Simulation summary

[r²SCAN+rVV10] CrVO2F (Cc): net moment = 0.15 μB per atom
[HSE06 hybrid DFT] MgIn₂Te₄ (R3̄m, #166): calculated least direct gap = 0.99 eV
[HSE06 hybrid DFT] SnIrBr (P213): calculated least direct gap = 1.97 eV
[r²SCANh] CuBTe₂ (I4̄2d, #122): calculated band gap = 1.80 eV
[r²SCAN+rVV10] Fe2O3(OH) (C2/m): largest atomic moment = 3.76 μB, magnetisation = 0.00 T, size of the spin polarisation at Fermi level = 89 %, lead of parallel spins over the best other order = -173 meV per magnetic atom
[HSEsol] Cs₂CuSb (Cmme, #67): calculated least direct gap = 1.87 eV, calculated band gap with spin-orbit coupling = 1.78 eV, density = 4.71 g/cm³, energy above competing phases = 41 meV/atom
[r2SCAN meta-GGA] TiMnPt (P4/nmm): net moment = 0.00 μB per atom
[r²SCAN+rVV10] Li₂Si₂Se₅ (P2₁, #4): volume = 23.3 Å³ per atom
[r²SCAN+U] CoSiF₆ (C2/m, #12): volume = 11.8 Å³ per atom
[GGA-PBEsol] brizziite (NaSbO₃): density = 4.87 g/cm³ [observed: density 4.8 g/cm³ (powder, commercial grade, about 95% pure)]
[r²SCAN+U] Mn₂TiTcO₆ (R3̄, #148): volume = 11.1 Å³ per atom
[vdW-DF3-opt2] TlIrOCl₄ (C2/m, #12): volume = 21.8 Å³ per atom
[r2SCAN meta-GGA] In₂WO₄ (P3̄m1, #164): net moment = 0.00 μB per atom
[r²SCAN+D4] 1T-HfSe2 (P-3m1): energy of formation = -1.55 eV per atom
[r2SCAN meta-GGA] GdScTa₂B₆ (Amm2, #38): density = 9.29 g/cm³, cohesive energy = 6.82 eV/atom, states at Fermi level = 0.25 per eV per atom
[r2SCAN meta-GGA] Sr₃Fe₄O₁₂ (R3m, #160): density = 4.87 g/cm³, cohesive energy = 5.03 eV/atom